Formula & Space group & System & Functional & Remark & Highest phonon wavenumber at q = 0 (without LO–TO splitting) [cm^-1] \\
\hline
PbNb$_2$GaSb$_2$ & P-4m2 & - & r2SCAN & without LO-TO splitting & 219 \\
SrB$_2$SiS$_6$ & P1 & fixed BaB$_2$SiS$_6$ cell & PBEsol & without LO-TO splitting & 699 \\